Calculated properties

We ran r2SCAN on HSE06 geometries on a zinc–boron defect pair (Zn_Ga–B_Ga) in GaN (gallium nitride) (charge 0, spin 1/2, about C1 symmetry, nucleus: N with 3 Ga at 1.93 to 1.94 Å, with the most spin) and found that its e²Qq/h (¹⁴N) is 4.08 MHz and its Voronoi spin population of the atom is 0.779 electrons.

When B on Al's site next to C on N's site in wurtzite AlN (P63mc) (charge +2, spin 1/2, about Cs symmetry, nucleus: N with 1 B at 1.51 Å and 3 Al at 1.92 to 2.00 Å, 2.57 Å from the atom with the most spin, mean of 2 alike) is calculated with PBEsol on HSE06 geometries (remark: the sign means little, as η is near 1), the e²Qq/h (¹⁴N) is -1.14 MHz.